Calculations on a free-standing 2D crystal of Hf$_{2}$S$_{10}$Ti$_{2}$Zr (space group C2/m) (layer number N = 1) with rev-vdW-DF2 yield an ionization energy of 6.3 eV. With HSE06, we obtain for a neutral Zn monovacancy (VZn) (site 1 of 5) in MgS$_{2}$Se$_{4}$Zn$_{5}$ (space group Cm) (simulation box of 24 atoms) (remark: doubtful: the moment doesn't fit the electron count, so bands are partly filled on this k-mesh) a computed largest spacing between adjacent energy levels near the Fermi level of 2.033 eV, a computed HOMO-LUMO energy gap ΔE$_{HL}$ of 0.000 eV, a total magnetization of the cell of 1.75 μ_B and a maximum local spin moment of 0.326 μ_B.